Computed values

[r2SCAN] W3Ru3Cd [Pbcm]: computed band gap = 0.00 eV